Calculated properties

crystal; system; functional; bond distance of the new Ga-Ge bond in the product state [Å]
Ge(110) surface with H termination; "reaction Ga(CH3)3(g) + H* → Ga(CH3)2* + CH4(g) (exchange with a surface group; the two bonds swap partners) at a surface Ge atom, 1.36 nm² surface cell"; r2SCAN+rVV10; 2.45